a slab model of the monoclinic HfO2 (100) surface (P21/c, free-standing, 6 cation layers) (in-plane lattice relaxed, with areas as cut, bare) was studied in r²SCAN+rVV10 (remark: not checked against measurements), where its mean cation–anion bond length in cation layer 1 (numbered from the surface, average of the two faces) equals 2.074 Å, its mean cation–anion bond length in cation layer 2 (numbered from the surface, average of the two faces) equals 2.120 Å and its mean cation–anion bond length in cation layer 3 (numbered from the surface, average of the two faces) equals 2.124 Å.
Within r²SCAN+rVV10, an unsupported 10-cation-layer slab model of the rutile (P42/mnm) TiO2 (001) surface (2×2 cell, with 8 H2O taken up on each face per 84 Å² cell) (remark: not checked against measurements) is found to have a mean cation–anion bond length in cation layer 1 (numbered from the surface, average of the two faces) of 1.922 Å, a mean cation–anion bond length in cation layer 2 (numbered from the surface, average of the two faces) of 1.948 Å, a mean cation–anion bond length in cation layer 3 (numbered from the surface, average of the two faces) of 1.950 Å, a mean cation–anion bond length in cation layer 4 (numbered from the surface, average of the two faces) of 1.952 Å and a mean cation–anion bond length in cation layer 5 (numbered from the surface, average of the two faces) of 1.953 Å.
Within r²SCAN+rVV10, a free-standing (001) film of 3 cation layers cut from rutile (P42/mnm) SnO2 (bare) (remark: not checked against measurements) is found to have a mean cation–anion bond length in cation layer 1 (numbered from the surface, average of the two faces) of 1.984 Å and a mean cation–anion bond length in cation layer 2 (numbered from the surface, average of the two faces) of 2.099 Å.
a free-standing (100) film of 6 cation layers cut from antipolar orthorhombic (Pbca) ZrO2 (indexed on a 10.1 × 5.3 × 5.1 Å cell, at +1.5% biaxial strain, bare) was studied in r²SCAN+rVV10 (remark: not checked against measurements), where its mean cation–anion bond length in cation layer 1 (numbered from the surface, average of the two faces) equals 2.088 Å, its mean cation–anion bond length in cation layer 2 (numbered from the surface, average of the two faces) equals 2.158 Å and its mean cation–anion bond length in cation layer 3 (numbered from the surface, average of the two faces) equals 2.164 Å.
Within r²SCAN+rVV10, an unsupported 6-cation-layer slab model of the rutile (P42/mnm) GeO2 (101) surface (2×1 cell, with 2 HCl taken up on each face per 46 Å² cell) (remark: not checked against measurements) is found to have a mean cation–anion bond length in cation layer 1 (numbered from the surface, average of the two faces) of 1.913 Å, a mean cation–anion bond length in cation layer 2 (numbered from the surface, average of the two faces) of 1.890 Å and a mean cation–anion bond length in cation layer 3 (numbered from the surface, average of the two faces) of 1.888 Å.
a free-standing (100) film of 6 cation layers cut from polar orthorhombic (Pca21) Hf0.5Zr0.5O2 (polar axis c, Hf and Zr in alternate planes, with 1 × (3 O replaced by 2 N) on each face per 26 Å² cell) was studied in r²SCAN+rVV10 (remark: not checked against measurements), where its ⟨d_bond⟩ in cation layer 1 from the P+ face equals 2.064 Å, its ⟨d_bond⟩ in cation layer 2 from the P+ face equals 2.125 Å, its ⟨d_bond⟩ in cation layer 3 from the P+ face equals 2.139 Å, its ⟨d_bond⟩ in cation layer 4 from the P+ face equals 2.138 Å, its ⟨d_bond⟩ in cation layer 5 from the P+ face equals 2.129 Å and its ⟨d_bond⟩ in cation layer 6 from the P+ face equals 2.076 Å.
a free-standing wurtzite (P6_3mc) AlN(10-10) slab with 6 cation layers (2×1 cell, with 2 H2O taken up on each face per 31 Å² cell) was studied in r²SCAN+rVV10 (remark: not checked against measurements), where its mean cation–anion bond length in cation layer 1 (numbered from the surface, average of the two faces) equals 1.857 Å, its mean cation–anion bond length in cation layer 2 (numbered from the surface, average of the two faces) equals 1.889 Å and its mean cation–anion bond length in cation layer 3 (numbered from the surface, average of the two faces) equals 1.888 Å.